Simulation summary

hydroxylated hexagonal La2O3(0001), with 10.0 OH per nm², Si atom (in Cl5Si2; bonded to 3 Cl and Si, and to O of the surface) of the adsorbed product of the step O-H* + Si2Cl6 → O-Si(SiCl3)Cl2* + HCl (SiCl3 = trichlorosilyl), coverage 0.83 per nm²
functional: HSE06 ΔSCF on r²SCAN+rVV10 geometries
remark: its lab check passed, but had no case like this; one of several forms of this termination; the surface is metastable, as it has a lower form; the product may have lower forms; a little less sure, as it converged slowly
Si 2p3/2 binding energy (referenced to the vacuum level of the adsorbate-free surface, calibrated to one measured line): 106.23 eV

hydroxyl-covered anatase TiO2(001) with a terminal OH density of 4.7 × 10¹⁴ cm⁻², Si atom (bonded to C and 3 Cl, and to O of the surface) of intact adsorbed Si(nPr)Cl3, at a coverage of 0.78/nm²
functional: HSE06 ΔSCF on r²SCAN+rVV10 geometries
remark: its lab check passed, but had no case like this; the real surface's full reconstruction is left out
Si 2p3/2 binding energy (referenced to the vacuum level of the adsorbate-free surface, calibrated to one measured line): 108.03 eV

clean (100) surface of silicon with p(2×2) ordering of buckled dimers, surface Si atom (bonded to 3 Si, and to N of the adsorbate; 0.4 Å below the adsorbate-free surface's top heavy atom) beside reacted SiH2(NEt2)2 (split into C4H12NSi (on Si) and C4H10N (on Si)), at a coverage of 0.42/nm²
functional: PBEsol ΔSCF on r²SCAN+rVV10 geometries
remark: its lab check passed, but had no case like this; other products may be lower
Si 2p3/2 binding energy (referenced to the vacuum level of the adsorbate-free surface, calibrated to one measured line): 105.16 eV
Si 2p3/2 core-level shift with respect to the substrate line: 0.82 eV

(OH + H)/Si0.5Ge0.5(100) (Si–OH and Ge–H on each dimer, alternate sides of the row), Si atom (in H2ISi; bonded to 2 H and I, and to Ge of the surface) of reacted SiH2I2 (split into H2ISi (on Ge) and I (on Si)), at a coverage of 0.82/nm²
functional: PBEsol ΔSCF on r²SCAN+rVV10 geometries
remark: its lab check passed, but had no case like this; one random arrangement of the alloy; other products may be lower
Si 2p3/2 binding energy (referenced to the vacuum level of the adsorbate-free surface, calibrated to one measured line): 105.19 eV
Si 2p3/2 core-level shift with respect to the substrate line: 1.43 eV

low-cristobalite SiO2 (101) facet carrying trimethylsilyloxy groups at 2.4/nm² and OH at 2.4/nm², surface Si atom (bonded to O and 2 C, and to O of the adsorbate; 1.4 Å below the adsorbate-free surface's top heavy atom) beside reacted HCHO (turned into C2H5O (with CH3 from the slab, on Si)), at a coverage of 0.61/nm²
functional: HSE06 ΔSCF on r²SCAN+rVV10 geometries
remark: its lab check passed, but had no case like this; one of several forms of this termination; other products may be lower
Si 2p3/2 binding energy (referenced to the vacuum level of the adsorbate-free surface, calibrated to one measured line): 106.64 eV
Si 2p3/2 core-level shift with respect to the substrate line: -1.23 eV

HfO2(001) (monoclinic, fluorinated, bridging F: 7.6 nm⁻²), Si atom (bonded to 4 F, and to O of the surface) of intact adsorbed SiF4, at a coverage of 0.95/nm²
functional: r²SCAN ΔSCF on r²SCAN+rVV10 geometries
remark: its lab check passed, but had no case like this; one of several forms of this termination; the surface is metastable, as it has a lower form; at best metastable, as a reacted form is lower
Si 2p3/2 binding energy (referenced to the vacuum level of the adsorbate-free surface, calibrated to one measured line): 109.80 eV

bare β-Si3N4(10-10), surface Si atom (bonded to 3 N, and to O of the adsorbate; 0.3 Å above the adsorbate-free surface's top heavy atom; one of 2 alike) beside reacted acetylacetone (enol) (split into C5H7O2 (on Si) and H (on N)), coverage 0.76 per nm²
functional: PBEsol ΔSCF on r²SCAN+rVV10 geometries
remark: its lab check passed, but had no case like this; other products may be lower
Si 2p3/2 binding energy (referenced to the vacuum level of the adsorbate-free surface, calibrated to one measured line): 107.94 eV
Si 2p3/2 core-level shift with respect to the substrate line: 0.67 eV

fluorinated w-ZnO(10-10), 11.9 F nm⁻², Si atom (in C3H9Si; bonded to 3 C, and to F of the surface) of reacted SiMe3Cl (split into C3H9Si (on F) and Cl (on Zn)), at a coverage of 0.75/nm²
functional: PBEsol ΔSCF on r²SCAN+rVV10 geometries
remark: its lab check passed, but had no case like this; the surface is metastable, as it has a lower form; other products may be lower
Si 2p3/2 binding energy (referenced to the vacuum level of the adsorbate-free surface, calibrated to one measured line): 107.06 eV

bare TiSi2 (001) substrate (C54 phase), surface Si atom (bonded to 2 Si and 3 Ti, and to S of the adsorbate; 0.1 Å below the adsorbate-free surface's top heavy atom) beside adsorbed atomic S, at a coverage of 0.64/nm²
functional: PBEsol ΔSCF on r²SCAN+rVV10 geometries
remark: its lab check passed, but had no case like this; the thin slab distorts; the surface is metastable, as it has a lower form
Si 2p3/2 binding energy (referenced to the Fermi level, calibrated to one measured line): 99.77 eV
Si 2p3/2 core-level shift with respect to the substrate line: 0.61 eV

Ir(111)-(2×2) with 0.25 ML of O in fcc sites, Si atom (in Br2Si; bonded to 2 Br, and to O and Ir of the surface) of reacted SiBr4 (split into Br2Si (on Ir and O) and 2 × Br (on Ir)), at a coverage of 0.98/nm²
functional: r²SCAN ΔSCF on r²SCAN+rVV10 geometries
remark: its lab check passed, but had no case like this; other products may be lower
Si 2p3/2 binding energy (referenced to the Fermi level, calibrated to one measured line): 100.57 eV

bare W(110), Si atom (in SiH; bonded to H, and to 4 W of the surface) of the adsorbed product of the step SiH3* → SiH2* + H* (earlier: SiH4 dissociates at its bond to H), coverage 0.88 per nm²
functional: RPBE ΔSCF on r²SCAN+rVV10 geometries
remark: its lab check passed, but had no case like this; the product may have lower forms
Si 2p3/2 binding energy (referenced to the Fermi level, calibrated to one measured line): 99.31 eV

bare Pd(111), Si atom (in SiH; bonded to H, and to 3 Pd of the surface) of the adsorbed product of the step SiH4 → SiH3* + H*, coverage 0.95 per nm²
functional: r²SCAN ΔSCF on r²SCAN+rVV10 geometries
remark: its lab check passed, but had no case like this; the product may have lower forms
Si 2p3/2 binding energy (referenced to the Fermi level, calibrated to one measured line): 99.85 eV